When La2Au6Si3 (space group P-62m) is calculated with r2SCAN meta-GGA, the colour parameter L* is 74, the colour parameter a* is 1, the b* value is 4 and the chroma C* is 4.
When TiRuRhZn (space group No. 216) is calculated with r2SCAN meta-GGA, the colour parameter L* is 76, the colour parameter a* is 3, the b* value is -7 and the chroma C* is 7.
We ran r2SCAN meta-GGA on Lu3Cu4Ge4 (space group No. 71) and found that its colour parameter L* is 74, its colour parameter a* is 4, its b* value is -1 and its chroma C* is 4.
We ran r2SCAN meta-GGA on La2Ga6Al (space group No. 164) and found that its colour parameter L* is 84, its colour parameter a* is -1, its b* value is 1 and its chroma C* is 2.
When V2IrB2 (space group No. 58) is calculated with r2SCAN meta-GGA, the colour parameter L* is 79, the colour parameter a* is 0.00, the b* value is 1 and the chroma C* is 1.
When BaCu3Ge2 (space group No. 12) is calculated with r2SCAN meta-GGA, the colour parameter L* is 76, the colour parameter a* is 1, the b* value is 6 and the chroma C* is 6.
We ran r2SCAN+rVV10 on Ag3Te2Cl2 (space group No. 12) and found that its colour parameter L* is 51, its colour parameter a* is 4, its b* value is -7 and its chroma C* is 8.
When YCo2Sb2 (space group No. 129) is calculated with r2SCAN meta-GGA, the colour parameter L* is 71, the colour parameter a* is 4, the b* value is 2 and the chroma C* is 4.
When ZrPd8Zn2 (space group No. 12) is calculated with r2SCAN meta-GGA, the colour parameter L* is 81, the colour parameter a* is 1, the b* value is 0.00 and the chroma C* is 1.
We ran r2SCAN meta-GGA on V2Co9Al (space group No. 123) and found that its colour parameter L* is 85, its colour parameter a* is 1, its b* value is 4 and its chroma C* is 4.
We ran r2SCAN meta-GGA on LaMg4Cu2 (space group No. 65) and found that its colour parameter L* is 87, its colour parameter a* is -2, its b* value is 11 and its chroma C* is 11.
We ran r2SCAN meta-GGA on Y2Ag5Zn12 (space group No. 166) and found that its colour parameter L* is 80, its colour parameter a* is 5, its b* value is 2 and its chroma C* is 5.
When Sc2Cu2Al (space group No. 127) is calculated with r2SCAN meta-GGA, the colour parameter L* is 79, the colour parameter a* is -3, the b* value is 0.00 and the chroma C* is 3.
When Mo5B2P (space group No. 140) is calculated with r2SCAN meta-GGA, the colour parameter L* is 83, the colour parameter a* is 4, the b* value is 9 and the chroma C* is 10.
We ran r2SCAN meta-GGA on Zr4ZnO2 (space group No. 63) and found that its colour parameter L* is 77, its colour parameter a* is 0.00, its b* value is 1 and its chroma C* is 1.
When Sn4SbTe3 (space group No. 139) is calculated with r2SCAN+rVV10, the colour parameter L* is 88, the colour parameter a* is 2, the b* value is -1 and the chroma C* is 3.